Within r2SCAN+rVV10, the (10-10) surface plane of Zr3Ni4Si2 (zirconium nickel silicide) (P-62m) (16.3 Å thin film) is found to have a work function of 3.87 eV.
Within r2SCAN+D3(BJ), the (111) surface of YbSn3 (Pm-3m) (8.0 Å film) is found to have a work function of 3.84 eV.
Within r²SCAN, the (100) surface plane of intermetallic ZrIrPtZn (I-4m2) (4.1 Å thin film) is found to have a work function of 4.13 eV.
Within HSE, a sheet of SiTe (P-3m1) (1 layer) is found to have a work function of 3.70 eV.
Within GGA-PBEsol, the (110) surface plane of zircon-type yttrium chromate(V) (5.0 Å thin film) is found to have a work function of 4.92 eV.
The (10-10) surface plane of ScNi2Sb (scandium nickel antimonide) (P63/mmc) (3.6 Å thin film) was studied in EV93, where its work function equals 2.93 eV.
Within rev-vdW-DF2, a freestanding sheet of HfSTe (P21/m) (number of layers: 2) is found to have a work function of 5.11 eV.
Within SOGGA, the (0001) surface of AgCu8 (R-3) (6.3 Å film) is found to have a work function of 4.80 eV.
Within r2SCAN+SOC, the (110) surface plane of intermetallic CaMgYZn (P4mm) (7.6 Å thin film) is found to have a work function of 3.17 eV.
The (001) surface plane of SrIr4Ga2Ge4 (strontium iridium gallium germanide) (I-42m) (4.5 Å thin film) was studied in GGA-PBEsol, where its work function equals 4.83 eV.
Within r²SCAN, the (101) surface plane of intermetallic V8W (I4/mmm) (8.5 Å thin film) is found to have a work function of 3.90 eV.
Within v2-sregTM, the (100) surface plane of intermetallic ZrCd (P4/nmm) (9.2 Å thin film) is found to have a work function of 3.58 eV.
Within MS-PBEl, the (001) surface plane of intermetallic Ti3In (Pmmn) (10.5 Å thin film) is found to have a work function of 3.97 eV.
Neutral vanadium on the Mn site in a sheet of VMn3Te8 (vanadium manganese telluride) (36-atom simulation cell) was studied in GAM, where its work function equals 4.79 eV.
Within r²SCAN, the (110) surface plane of L10 TaIr (8.1 Å thin film) is found to have a work function of 4.70 eV.
The (110) surface of W3Cr (Fm-3m) (6.5 Å film) was studied in SCAN+rVV10, where its work function equals 4.99 eV.
Within r²SCAN, the (100) surface plane of ScTiN (scandium titanium nitride) (Pnma) (10.6 Å thin film) (remark: doubtful: the cells may differ in a second way, such as a distortion that only some of them made, so their differences needn't come from the stated change) is found to have a work function of 3.35 eV.
Within HSEsol, a (111) film of Pd2Ni6N (about 8 Å thick (on the ordered crystal's own axes), with Cu for the outermost Ni) (remark: doubtful: this k-mesh is coarse for a metal) is found to have a work function of 4.83 eV.
The (11-20) surface plane of LaTaSi3 (lanthanum tantalum silicide) (P63/mmc) (12.4 Å thin film) was studied in HSE, where its work function equals 4.40 eV.
The (11-20) surface plane of intermetallic PtCu2Al2 (P3m1) (4.1 Å thin film) was studied in r²SCAN, where its work function equals 4.52 eV.
The (100) surface of BaRh2GaAs (I4mm) (6.3 Å film) was studied in MVS, where its work function equals 3.67 eV.
The (010) surface plane of NbPtSi (niobium platinum silicide) (Pnma) (9.5 Å thin film) was studied in r²SCAN, where its work function equals 4.63 eV.
Within r²SCAN, a (010) film of Co5NiGa6 (about 12 Å thick ({110} on the underlying cubic axes), with Rh for the outermost Co) is found to have a work function of 4.74 eV.
The (10-10) surface plane of intermetallic YPtSn (P-62m) (12.9 Å thin film) was studied in SOGGA, where its work function equals 3.33 eV.